| Compound | Space group | Method | Vibrational contribution to the free energy at 50 K [meV/atom] | Vibrational contribution to the free energy at 100 K [meV/atom] | Vibrational contribution to the free energy at 200 K [meV/atom] | Vibrational contribution to the free energy at 298 K [meV/atom] | Vibrational contribution to the free energy at 600 K [meV/atom] | Vibrational contribution to the free energy at 1000 K [meV/atom] |
|---|---|---|---|---|---|---|---|---|
| lithium calcium silicate (Li2CaSiO4) | I-42m, No. 121 | DFT (r2SCAN) | 83 | 82 | 77 | 65 | -5 | -150 |
| Ag2SnTe2Se | Cmc21 | r²SCAN+rVV10 | 17 | 8 | -25 | -70 | -251 | -550 |
| Ba2AuScO6 | Fm-3m, No. 225 | DFT (r2SCAN) | 56 | 54 | 42 | 22 | -77 | -265 |
| chromium dihydride (CrH2) | I4/mmm, No. 139 | DFT (r2SCAN) | 141 | 140 | 135 | 126 | 77 | -31 |
| ZnN4H8Cl2 | C2/m | r²SCAN+rVV10 | 216 | 215 | 207 | 196 | 138 | 24 |
| K3Cu3P2 | R-3m, No. 166 | DFT (r2SCAN) | 28 | 22 | -1 | -35 | -183 | -438 |
| double perovskite Sr2HoRuO6 | - | DFT (r2SCAN) | 56 | 54 | 42 | 22 | -77 | -265 |
| Zr2Se3S | Pmn21, No. 31 | r²SCAN+rVV10 | 30 | 26 | 6 | -24 | -160 | -401 |